First-principles data

## MnAsS4 in C2/m, No. 12, two-dimensional structure, layer count 1
LDA results
remark: doubtful: it includes the strain energy of another functional's geometry
ΔHf: -0.4 eV atom⁻¹

## Ti6CoCu5 in Cmm2, No. 35, (010) surface plane, slab thickness = 6.5 Å
PBEsol results
E_surf: 1.9 J m⁻²

## VGe in P213, (001) surface, 9.6 Å film
WC results
D(E) averaged from about 0.2 eV below to about 0.2 eV above EF: 0.600 states/eV per atom

## Ag4Al3, (100) film, about 11 Å thick ({211} on the underlying cubic axes), with Li for the outermost Ag
N12 results
work function: 2.6 eV

## Ta3In, (110) thin film, ca. 7 Å thick, outermost indium exchanged for lead
HSE06 results
D(E) averaged from about 0.2 eV below to about 0.2 eV above EF: 0.656 states/eV per atom

## Mg2C in Fm-3m, Mn substituting for Mg, 1 in 32
r²SCAN+rVV10 results
energy of substitution: 0.4 eV

## Sr2P in R-3m, (10-11) surface, 11.2 Å film
PBEsol results
D(E) averaged from about 0.2 eV below to about 0.2 eV above EF: 0.542 states/eV per atom

## Nb4V3MoCr16 in P-43m
PET-OMat-S (machine-learned potential) results
volume: 13 Å^3/atom

## LiCuGa2Se4 in I-42m
PBEsol+D3 results
ΔHf: -0.7 eV atom⁻¹

## Si2CGe in C2, No. 5
MACE-MPA-0 (machine-learned potential) results
volume: 15 Å^3/atom

## Be6NiZn in R-3m, No. 166, (11-20) surface plane, slab thickness = 3.7 Å
PBEsol results
D(E) averaged from about 0.2 eV below to about 0.2 eV above EF: 0.347 states/eV per atom

## MgZnHfO4 in Imma, No. 74, neutral zinc-on-hafnium antisite, relative to the pure elements, supercell of 28 atoms
PBEsol results
ΔEf: 9.3 eV